bare monoclinic HfO2(-111), reaction MoF6 → MoF5* + F* (dissociative adsorption), 1.31 nm² cell by r²SCAN+rVV10 (remark: this method missed its lab check on barriers; a higher saddle may lie on the way; a lower path may exist; the saddle covers only a later part of the step) -> activation energy relative to the initial point of the path 0.66 eV, apparent barrier referenced to separated reactants -3.39 eV, overall reaction barrier, maximum energy rise from any state to a subsequent state 0.66 eV
As substituting for Si at the Σ5 (210)[001] symmetric tilt grain boundary in diamond-cubic Si, charge +1, one solute atom per 0.99 nm² by DFT (r2SCAN) (remark: not checked against measurements; no finite-size charge correction) -> solute binding energy at the most stable site relative to a substitutional site in bulk Si, negative if bound -0.14 eV
In single atom on divacancy-defective freestanding h-BN monolayer, at the highest point of the minimum-energy path through the sheet by r²SCAN+rVV10 -> atom-to-midplane distance of the sheet 0.00 Å, net atomic charge of In from Bader analysis 1.06 e, Hirshfeld spin moment of In 0.21 μ_B, total magnetic moment 1 μ_B, r_min(In–N) 2.01 Å, r_min(In–B) 2.20 Å
SiO2 (amorphous, 4.1 surface F per nm²), surface F atom (bonded to Si; 0.2 Å below the surface's top heavy atom; one of 6 alike) by r²SCAN on r²SCAN+rVV10 geometries (remark: one small patch, and a learned potential made the glass; the surface is metastable, as it has a lower form) -> F Bader charge (ground state) -0.83 e, final-state partial charge on F from Bader analysis, including the charge of the core hole 0.01 e, initial-state F 1s CLS range over like atoms (max − min) 0.55 eV
amorphous InGaZnO4 of low density (5.24 g/cm³), Ga atom (with a share of the trapped electrons; neighbours O at 1.86, 1.87 and 1.91 Å; nearest metal In at 2.64 Å; 2.85 Å from the defect) at interstitial H (charge -1; as a hydroxyl; nearest metals Zn at 2.7 Å, In at 2.8 Å, Ga at 2.8 Å, In at 3.0 Å and Zn at 3.1 Å) by HSE06 on r²SCAN geometries (remark: such values missed their lab check; a learned potential made the glass; metals trap two of the electrons, and in HSE06 such forms are almost never as stable as charge +1; includes a lasting rearrangement of the glass; the sign means little, as η is near 1) -> ⁷¹Ga quadrupolar coupling constant C_Q 16.6 MHz, EFG asymmetry parameter η 0.90
aqueous Sc-O scission with F⁻ as the etching species (ScF2(H2O)-OSc(OH)2(H2O) cluster for Sc2O3), 3 additional explicit water molecules, 1 M etchant, pathway in which the metal first binds the incoming group by PBE0-D3(BJ)/SMD//B3LYP-D4 (remark: this method missed its lab check; includes the metal's uptake of water; the metal may hold too few waters; forms with a further bridge, which can be much lower, were left out) -> Gibbs free energy of association of the separated reactants into the reactant complex at 25 °C -41.7 kJ/mol, first transition-state free energy referenced to the reactants at infinite separation (scandium–fluorine bond formation, 25 °C) -15.9 kJ/mol, free energy at 25 °C of the intermediate with the bond unbroken and a new non-aqua ligand on the metal centre, relative to the isolated reactants -77.2 kJ/mol, Gibbs energy at 25 °C of the second transition state, where the scandium–oxygen bond breaks, referenced to infinitely separated reactants -31.0 kJ/mol, Gibbs free energy of the product complex relative to the separated reactants at 25 °C -51.8 kJ/mol
wurtzite GaN (P6_3mc, #186), point defect N_Ga, ground-state configuration in each charge state by hybrid DFT (HSE06) (remark: not checked against measurements) -> ε(2+/1+) − Ev 1.07 eV, shift per unit pressure of the (+2/+1) defect level measured from the valence band edge, ET − EV -48 meV/GPa, pressure derivative of the (+2/+1) level depth below the conduction-band minimum 86 meV/GPa
gas-phase reaction Mo(NEt2)5 → Mo(NEt2)4 + NEt2 by r²SCAN-D4//PBE0-D3(BJ) (remark: not checked against measurements) -> bond dissociation enthalpy, ΔH_298 106.0 kJ/mol
gaseous pivalic acid (tBuCOOH), O atom (bonded to C), isolated gas-phase molecule by PBEsol ΔSCF on r²SCAN+rVV10 geometries -> O 1s core-electron binding energy (CEBE) relative to vacuum after calibration to a single measured line 537.91 eV, O 1s BE shift from O with 2 bonded H neighbors in H2O vapor -1.99 eV
α-MoB by r²SCAN + Boltzmann transport with electron-phonon scattering (remark: this method missed its lab check on Hall coefficients for a constant mean free path) -> ordinary Hall effect (OHE) coefficient in a weak a-axis magnetic field at 295 K (negative for electrons) -1.39 ×10⁻¹⁰ m³/C, ordinary Hall coefficient R0 in the low-field limit (T = 295 K, H ∥ c, negative for electrons) -0.192 ×10⁻¹⁰ m³/C, directional mean of the ordinary Hall coefficient for ωcτ ≪ 1 at 295 K (RH < 0 for electrons) -0.992 ×10⁻¹⁰ m³/C, μ_Hall (295 K, e-ph scattering only, from direction-averaged quantities) 7.5 cm² V⁻¹ s⁻¹
the asymmetric 27.8° grain boundary (2 -8 7)/(-10 4 1) (Σ13) in CsCl-type IrAl by DFT (r2SCAN) -> site-to-nucleus distance of the largest interstitial site 2.36 Å
P at the Σ5 (310)[001] symmetric tilt grain boundary of Cu (fcc), number of solute atoms per unit GB area = 1.24 nm⁻² by RPBE (remark: the same calculation in r2SCAN missed its lab check) -> most negative segregation energy among the sites, from the most stable site in bulk Cu (negative = attractive) -0.65 eV
amorphous ternary oxide containing indium and zinc in a mole ratio of 1 to 1, O atom (bonded to 2 In and 2 Zn at 1.93 to 2.37 Å), no defects, quench #3 by r²SCAN with semicore states (remark: such values missed their lab check; a learned potential made the glass) -> ¹⁷O quadrupole coupling C_Q (eQV_zz/h) -1.65 MHz
CHCC(ads) → CHC(ads) + C(ads) on Ir(211) by RPBE//rev-vdW-DF2 -> activation energy (Ea) relative to the adsorbed reactant state 1.25 eV
tetragonal P4mm KNbO3(001) ferroelectric capacitor with Al(001) electrodes under short-circuit boundary conditions, 16 cation planes thick, ending in NbO2 below and KO above, fcc Al strained to fit the film, abrupt single-domain model, at the bottom electrode by RPBE on r²SCAN+rVV10 geometries (remark: the same calculation in r2SCAN+rVV10 missed its lab check; an electrode reconstructed; sensitive to the k-mesh; carriers spilled into the film in r2SCAN+rVV10, so barriers and fields reflect a pinned band edge, not the interface; includes any change in the interface's bonding) -> change in electron Schottky barrier height on polarization reversal (P away from minus toward the electrode) 0.02 eV
near-interfacial oxygen vacancy in the Si4O5N2/Si(001) system, 0.8 Å into the amorphous Si4O5N2 from interface 1, total charge +1, reaction: among the atoms of Si-H-Si, a step that breaks Si-H and forms N-H by hybrid DFT (HSE06) (remark: one path at one site in one model; not checked against measurements) -> reaction energy ΔEr (EFS − EIS) 1.37 eV
2H-WS2, point defect Zn_W by DD-RSH-CAM (remark: a lower state may be missing) -> lowest stable charge state -2 e
Ru(CH3C(O)CHC(CH2)O)(acac) dissociation to Ru(acac) + CH3C(O)CHC(CH2)O (all species adsorbed on Ru(10-11)), acac: acetylacetonate by harmonic transition-state theory on optB88-vdW//rev-vdW-DF2 (remark: the same calculation in rev-vdW-DF2 missed its lab check on barriers) -> log₁₀ of the forward rate constant kf (s⁻¹) at 200 °C 0.3, log₁₀ of the forward rate constant kf (s⁻¹) at 300 °C 3.0, log₁₀ of the forward rate constant kf (s⁻¹) at 400 °C 4.9
splitting of CHCCHCCH* into co-products CHCCH* and CHC* on the (110) face of molybdenum by optB88-vdW//rev-vdW-DF2 (remark: the same calculation in rev-vdW-DF2 missed its lab check; the barrier may be too low, as DFT didn't follow the whole path) -> activation energy (Ea) relative to the adsorbed reactant state 1.12 eV
SiC (P6_3mc, #186), C-site B at the C-core Frank partial dislocation of vacancy character, 4H polytype, b = 1/4[0001], ξ along ⟨11-20⟩, faulted (0001) plane, lowest-energy core among those searched, 12.3 Å line length per defect by DFT (r2SCAN) (remark: this method missed its lab check in Si) -> dislocation binding energy with the Fermi level at the middle of the band gap, positive if attractive, defect charge -1 in the bulk and 0 at the dislocation core 2.25 eV, defect–dislocation interaction energy at defect charge q = 0, with attraction counted as positive 3.20 eV, defect–dislocation interaction energy at defect charge q = -1, with attraction counted as positive 2.07 eV
vacuum-separated Hf0.5Zr0.5O2 (111) slab containing 6 cation layers and constructed from the monoclinic structure (space group P21/c), clean surfaces, Hf and Zr occupying alternate lattice planes by r²SCAN+rVV10 (remark: the same calculation in HSE06 missed its lab check; the k-mesh can miss a band edge) -> mean bulk-based ionization potential (IP) of the top and bottom surfaces 7.30 eV
the reaction C2H2* → 2 CH* on Rh(211) by r²SCAN+rVV10//rev-vdW-DF2 (remark: not checked against measurements; the slab's lower magnetic state isn't used) -> ΔE_rxn (species adsorbed separately) -0.42 eV
adlayer of Cp on Si-terminated NbSi2(10-12), simulation cell of 2.05 nm² in the surface plane by optB88-vdW//rev-vdW-DF2 (remark: not checked against measurements) -> E_f per adsorbate at 0.5 nm⁻² (average, referenced to CH4(g) and H2(g)) 5.08 eV, E_f per adsorbate at 1.0 nm⁻² (average, referenced to CH4(g) and H2(g)) 5.10 eV, E_f per adsorbate at 1.5 nm⁻² (average, referenced to CH4(g) and H2(g)) 5.20 eV, E_f per adsorbate at 2.0 nm⁻² (average, referenced to CH4(g) and H2(g)) 5.25 eV, E_f per adsorbate at 2.4 nm⁻² (average, referenced to CH4(g) and H2(g)) 5.30 eV, E_f per adsorbate at 3.4 nm⁻² (average, referenced to CH4(g) and H2(g)) 5.37 eV
free-standing (111) slab of polar orthorhombic (Pca21) ZrO2 with 5 cation layers, polar direction c, strained -1.5% along both in-plane directions, compensating ions added per 44 Å² cell: 1 OH⁻ on the positive side, 1 H⁺ on the negative side by r²SCAN+rVV10 (remark: not checked against measurements) -> mean bond length of oxygen with 2 cation neighbours on the negatively polarised face 2.00 Å, Bader charge averaged over O atoms bound to 2 cations on the face with negative polarization charge -1.28 e, mean bond length of oxygen with 3 cation neighbours on the negatively polarised face 2.14 Å, Bader charge averaged over O atoms bound to 3 cations on the face with negative polarization charge -1.34 e, mean bond length of oxygen with 4 cation neighbours on the negatively polarised face 2.18 Å, Bader charge averaged over O atoms bound to 4 cations on the face with negative polarization charge -1.34 e